Calculated properties

| Crystal | Space group | Theory | Result |
|---|---|---|---|
| Ge(BF4)2 | C2 | r²SCAN+rVV10 | effective electron mass at 12° to the c direction 1.6 m0; electron mass parallel to the b-axis 1.7 m0; electron effective mass at 12° from the normal to the bc plane 2.7 m0 |
| Cs2PuBr2Cl4 | I4/mmm, No. 139 | r²SCAN+rVV10 | effective mass of electrons in the (001) plane 29 m0; electron m* (∥ c) 47 m0 |
| NaCl3 (sodium trichloride) | Pnma, No. 62 | r²SCAN | electron effective mass along the a axis 2.7 m0; electron m* (∥ c) 3.2 m0; electron mass parallel to the b-axis 10 m0 |
| Li2CaMnCl8 | P-1 | r²SCAN+U+rVV10 | electron effective mass at 5° from [01−1] 0.79 m0; electron effective mass me* at 21° from a 4.1 m0; electron effective mass at 18° from [1−1−1] 16 m0 |
| ZnNiCoO(PO4)2 | Pnma | r²SCAN+U | electron mass parallel to the b-axis 0.72 m0; electron effective mass along the a axis 34 m0; electron m* (∥ c) 37 m0 |
| Ca2LaSbO6 | Pc, No. 7 | r²SCAN | electron mass parallel to the b-axis 0.62 m0; electron effective mass along the a axis 0.65 m0; me* (⊥ ab) 0.68 m0 |
| KAg2F4 (potassium silver fluoride) | C2/c, No. 15 | r²SCAN | effective electron mass at 19° to the c direction 8.9 m0; electron mass parallel to the b-axis 9.4 m0; electron effective mass at 19° from the normal to the bc plane 24 m0 |
| Fe6O7F5 | C2, No. 5 | r²SCAN+U | electron m* (∥ c) 0.76 m0; electron mass parallel to the b-axis 1.1 m0; electron effective mass along the a axis 12 m0 |
| La4PtO7 | C2/m | r²SCAN | electron mass parallel to the b-axis 0.15 m0; electron effective mass me* at 6° from a 2.6 m0; electron effective mass me* at 6° from the (001) normal 30 m0 |
| LiBaB9O15 | R3c | r²SCAN | effective mass of electrons in the (001) plane 0.65 m0; electron m* (∥ c) 0.63 m0 |
| Na2TcCl2F4 | C2/m | r²SCAN | electron effective mass at 22° from the normal to the bc plane 5.4 m0; electron mass parallel to the b-axis 11 m0 |
| C7H13BF3N | P21/m, No. 11 | r²SCAN+rVV10 | electron mass parallel to the b-axis 0.81 m0; electron effective mass me* at 3° from the (001) normal 0.88 m0; electron effective mass me* at 3° from a 0.99 m0 |
| GdYO3 (gadolinium yttrium oxide) | Pnma, No. 62 | r²SCAN | electron mass parallel to the b-axis 0.44 m0; electron m* (∥ c) 0.58 m0; electron effective mass along the a axis 0.77 m0 |
| Na2Tm2B2TeO10 | P21/c, No. 14 | r²SCAN | electron effective mass me* at 4° from the (001) normal 0.59 m0; electron mass parallel to the b-axis 0.67 m0; electron effective mass me* at 4° from a 0.93 m0 |
| PdSiS3 | C2/m, No. 12 | r²SCAN+rVV10 | electron mass parallel to the b-axis 0.40 m0; electron effective mass me* at 4° from the (001) normal 0.54 m0; electron effective mass me* at 4° from a 4.4 m0 |
| Li4FeNbTe2O12 | P1, No. 1 | r²SCAN+U | electron effective mass me* (25° off the b-axis) 0.93 m0; electron effective mass at 27° from [1−11] 1.0 m0; electron effective mass at 16° from [10−1] 1.1 m0 |
| TlSrHoCl6 (thallium strontium holmium chloride) | P-31c, No. 163 | r²SCAN+rVV10 | effective mass of electrons in the (001) plane 2.3 m0; electron m* (∥ c) 1.1 m0 |
| HfSe2Cl12 | Fdd2, No. 43 | r²SCAN+rVV10 | electron mass parallel to the b-axis 4.3 m0; electron effective mass along the a axis 4.7 m0; electron m* (∥ c) 26 m0 |
| C16H28N2O16S2 | P-1, No. 2 | r²SCAN+rVV10 | electron mass parallel to the b-axis 2.2 m0 |
| FrCmTe2 | R-3m | r²SCAN+rVV10 | effective mass of electrons in the (001) plane 0.47 m0; electron m* (∥ c) 0.70 m0 |
| γ-NH4I | - | r²SCAN+rVV10 | effective mass of electrons in the (001) plane 0.30 m0; electron m* (∥ c) 0.33 m0 |
| CoMnV4O12 (cobalt manganese vanadium oxide) | P1, No. 1 | r²SCAN+U | electron effective mass at 16° from [111] 3.2 m0; electron effective mass at 15° from [1−1−1] 8.0 m0; me* along [01−1] 9.8 m0 |
| Sr(BF4)Br | Pmn21, No. 31 | r²SCAN | electron m* (∥ c) 0.49 m0; electron effective mass along the a axis 0.56 m0; electron mass parallel to the b-axis 0.57 m0 |
| CsAg(BF4)2 | R-3, No. 148 | r²SCAN | effective mass of electrons in the (001) plane 0.81 m0; electron m* (∥ c) 1.0 m0 |